First-principles data

formula & space group & system & method & remark & result & experiment \\
\hline
Ti2HgBr4 & C2/m & - & r²SCAN+rVV10 & - & heat of formation -1.25 eV per atom & - \\
α-B$_{2}$O$_{3}$ & - & P3121 before optimization & PBEsol+D3(BJ) & - & heat of formation -2.50 eV per atom & formation enthalpy = -1272.8 kJ/mol (hexagonal, 298 K) \\
C12H10Cl2ZnN2O4 & P-1 & -1.5% uniaxial strain along [100] & r²SCAN+D3(BJ) & - & ΔE vs. the undeformed cell 0.267 meV per atom; stress along the uniaxial loading direction (positive for tension) -0.545 GPa & - \\
ordered Hg$_{0.5}$Zn$_{0.5}$Se & P$\bar{4}$m2 & ordered Pm structure with 67% unlike-atom pairs & MS0 & doubtful: it includes the strain energy of another functional's geometry & ΔE relative to the R3m configuration -13.46 meV per atom & - \\
CuMgSb & P6$_{3}$/mmc & - & GGA-PBEsol & - & DOS near E$_{F}$ (about ±0.2 eV) 0.158 states/eV per atom & - \\
CuAuBa$_{2}$As$_{2}$ & P$\bar{6}$m2 & - & PET-OMat-S (machine-learned potential) & - & Hill shear modulus 28.62 GPa; polycrystalline Young's modulus (Hill) 72.51 GPa; stiffness matrix element C11 100.8 GPa; stiffness matrix element C12 36.35 GPa; stiffness matrix element C13 30.33 GPa; stiffness matrix element C33 76.53 GPa & - \\
Mg6GeO8 & Fm-3m & +1.6% biaxial strain in the (001) plane, other dimensions held & r²SCAN & - & calculated bandgap 4.92 eV & - \\
MnLaNP & P4/nmm & AFM stacking of FM (110) layers & GGA-PBEsol & - & DOS near E$_{F}$ (about ±0.4 eV) 0.584 states/eV per atom; largest local magnetic moment (spin contribution) 0.527 μ_B; total energy relative to the ferromagnetically initialized calculation 21.74 meV per Mn atom & - \\